With optB86b-vdW on r2SCAN geometries, we obtain for Ag replacing C in cubic niobium(IV) carbide (NbC) (space group Fm3̄m) (remark: not checked against measurements) an Ag impurity formation energy, referenced to bulk Ag and diamond of 4.70 eV. With ωB97M-V/SMD//B3LYP-D4 with no outer waters, we obtain for [Cu(C₂H₃O₂)₃(H₂O)₂]- in aqueous media (square pyramidal, doublet, ligand bound by 3 carboxyl O; ligand, in any protonation state: acetate) an energy of the highest occupied molecular orbital of -9.845 eV, an ε_LUMO (orbital may be diffuse) of -0.226 eV, a continuum solvation energy of -237.0 kJ mol⁻¹ and a μ about the COM of 4.05 D. Calculations on N replacing O, plus added H, near the interface of an amorphous SiO₂ layer on amorphous InGaZnO₄ (6.3 Å from interface 2 on the amorphous InGaZnO₄ side) with HSE06 (remark: one site in one model) yield an integrated spin density in charge state +1 of 1 μB and a maximum on-site spin moment from Hirshfeld partitioning, on N, charge state +1 of 0.68 μB. Calculations on CH₃CH(CH₃)NC(CH₃)NC(CH₃)CH₃ adsorbed on the (100) facet of NiAl with Al as the terminating layer with detailed balance with unit sticking on optB88-vdW//rev-vdW-DF2 (remark: the same calculation in rev-vdW-DF2 missed its lab check on binding energies) yield a log10 of the desorption rate constant in s⁻¹ at 200 °C of -18.5, a log10 of the desorption rate constant in s⁻¹ at 300 °C of -11.8 and a log10 of the desorption rate constant in s⁻¹ at 400 °C of -7.1. Calculations on Ru(PF3)5 adsorbed on Ru(0001) precovered with 1.9 PF3 per nm² (1.59 nm² cell) with RPBE//rev-vdW-DF2 (remark: the same calculation in rev-vdW-DF2 missed its lab check on clean surfaces) yield an adsorption energy (negative values indicate binding) of 0.46 eV and an adsorption energy penalty vs. the clean surface (positive = weaker binding) of 0.05 eV. With RPBE + transition-state theory with r2SCAN vibrations, we obtain for the Si adatom on Ni/Si-terminated δ-Ni2Si(001) (lowest-energy termination, no surface reconstruction) (remark: the same calculation in r2SCAN missed its lab check on pure metals' adatoms; its lowest form is Ni vacancy plus Si adatom plus Ni adatom; this ideal face wouldn't be stable in equilibrium) a log10 of the surface-defect hopping diffusivity in cm²/s at 300 °C, transverse to [010] of -7.8, a log10 of the surface mass-transport diffusivity δD (cm³/s) at 100 °C across [010], stoichiometric crystal of -28.5, a log10 of the surface mass-transport diffusivity δD (cm³/s) at 300 °C across [010], stoichiometric crystal of -21.8 and a log10 of the surface mass-transport diffusivity δD (cm³/s) at 400 °C across [010], stoichiometric crystal of -20.0. Calculations on Cd replacing Ge in α-quartz germanium oxide (space group P3₁21) with G0W0 from r2SCAN + r2SCAN relaxation energies (remark: not converged with the cell's size; the host's gap may be too narrow; the carriers probably lie mostly on the host's atoms; not checked against measurements) yield a (2+/3+) triple donor level above the valence band of 1.48 eV. With optB86b-vdW on r2SCAN geometries, we obtain for vacancy-mediated migration of Cr in hexagonal molybdenum phosphide (MoP) (space group P6̄m2) (substitutional on the Mo site, paired with V_Mo) (remark: the same calculation in r2SCAN missed its lab check) an activation energy of diffusion at a fixed vacancy concentration of 3.91 eV.